Sr₂HfSnO₆ in #87, (100) facet, 11.3 Å film
functional: LDA
CBM depth below vacuum: 3.56 eV

In2AlP2As in P3m1, (11-20) surface, 4.2 Å film
functional: PBE
CBM depth below vacuum: 3.58 eV

α-tin(II) oxide, two-dimensional crystal, 2 layers
functional: PBE+D3(BJ)
CBM depth below vacuum: 3.48 eV
lab value: SnO (P4/nmm): electron affinity = 3.8 eV (printed film about 4 nm thick, UPS)

CdZn₂S₃ in #119, (100) facet, 5.9 Å film
functional: RPBE
CBM depth below vacuum: 3.72 eV

HfZrS₄ in #14, (010) facet, 6.3 Å film
functional: HSE06@PBE
CBM depth below vacuum: 4.08 eV

MgSn2O3 in P21/m, (010) surface, 6.0 Å film
functional: PBE
CBM depth below vacuum: 3.06 eV

LiGaTe₂ (lithium gallium ditelluride) in #160, (112̄0) facet, 11.0 Å film
functional: PBE
CBM depth below vacuum: 4.53 eV

A-type scandium sesquioxide, (0001) facet, 5.5 Å film
functional: PBE
CBM depth below vacuum: 3.13 eV

Sb2SSeTe in R3m, sheet, 2 layers
functional: PBE+D3(BJ)
remark: doubtful
CBM depth below vacuum: 5.51 eV

Mn2SSe in P3m1, (11-20) surface, 4.0 Å film
functional: PBEsol
remark: not the ground state
CBM depth below vacuum: 4.49 eV

CdHfCl6 in R3, sheet, 2 layers
functional: PBE+D3(BJ)
remark: doubtful: the reference from which the result counts may be unsound
CBM depth below vacuum: 4.29 eV

CdSn₂O₃ in #12, (100) facet, 13.7 Å film
functional: PBEsol
CBM depth below vacuum: 3.02 eV

orthorhombic tridymite (silicon(IV) oxide) in #20, (110) facet, 4.3 Å film
functional: PBEsol
CBM depth below vacuum: 2.89 eV
lab value: SiO2 (amorphous): electron affinity = 0.9 eV (298 K)

rutile titanium(IV) oxide, (101) facet, 5.0 Å film
functional: AM05
CBM depth below vacuum: 4.26 eV
lab value: TiO2 (rutile, P42/mnm): electron affinity = 4 eV (single crystal, vacuum-reduced n-type, derived using Au work function 4.9 eV, Au Schottky barrier height)

In₃PAsSb in #8, (010) facet, 8.7 Å film
functional: PBE
CBM depth below vacuum: 3.90 eV

antifluorite dilithium selenide, (111) facet, 10.3 Å film
functional: HSE06
CBM depth below vacuum: 1.19 eV

NbSiC2 in P63mc, (10-10) surface, 5.5 Å film
functional: r2SCAN+rVV10
CBM depth below vacuum: 4.87 eV

InAlN₂ in #156, (112̄0) facet, 5.0 Å film
functional: revPBE+D3(BJ)
CBM depth below vacuum: 4.29 eV

BN (boron nitride) in #216, (110) facet, 5.1 Å film
functional: PBE
CBM depth below vacuum: 3.93 eV
lab value: BN (cubic, F-43m): electron affinity = -0.3 eV

Ga₃Al₂Sb₅ in #160, (112̄0) facet, 4.4 Å film
functional: PBE
CBM depth below vacuum: 3.83 eV

4H-SiC in P63mc, (10-10) surface, 10.7 Å film, hydrogen-capped
functional: PBEsol
CBM depth below vacuum: 2.53 eV

MgZn₂O₃ in #156, (112̄0) facet, 9.7 Å film
functional: PBEsol
CBM depth below vacuum: 4.06 eV

LaBC in I4mm, (100) surface, 8.0 Å film
functional: LDA+SOC
CBM depth below vacuum: 1.85 eV

Sn₂AsBr in #31, two-dimensional crystal, 2 layers
functional: HSE06@PBE
CBM depth below vacuum: 4.57 eV

HfZrO₄ (hafnium zirconate) in #59, (010) facet, 3.6 Å film
functional: revPBE
CBM depth below vacuum: 2.23 eV

In₂AsSb in #156, (112̄0) facet, 8.9 Å film
functional: r2SCAN
CBM depth below vacuum: 3.90 eV

Ge₂Sb₂S₅ in #164, two-dimensional crystal, 1 layer
functional: HSE06@PBE
CBM depth below vacuum: 4.75 eV

AgInSe₂ (AISe) in #129, (100) facet, 7.8 Å film
functional: r2SCAN
CBM depth below vacuum: 4.98 eV

MgZn2Te3 in Imm2, (100) surface, 4.4 Å film
functional: LDA
CBM depth below vacuum: 3.30 eV

greenockite (cadmium monosulfide), (112̄0) facet, 8.4 Å film
functional: HSE06@PBE
CBM depth below vacuum: 4.11 eV
lab value: CdS (P63mc): electron affinity = 4.5 eV (n-type)

Bi₂Te₂Se in #166, two-dimensional crystal, 1 layer
functional: HSE06@PBE
CBM depth below vacuum: 4.25 eV

rock-salt baria, (001) facet, 8.4 Å film
functional: PBE
CBM depth below vacuum: 1.12 eV
lab value: BaO (Fm-3m): electron affinity = 1 eV